Computed values

Q: What does PET-OMAD-S (machine-learned potential) give for monoclinic ZnPb2S2Se [C2]?
A: The VRH shear modulus G is 23.00 GPa, the polycrystalline Young's modulus (Hill) is 59.38 GPa, the Poisson's ratio (Voigt–Reuss–Hill average) is 0.291, the aggregate compressional wave velocity VP is 3.311 km s⁻¹, the polycrystalline transverse sound velocity is 1.798 km s⁻¹ and the θD^el is 206.4 K.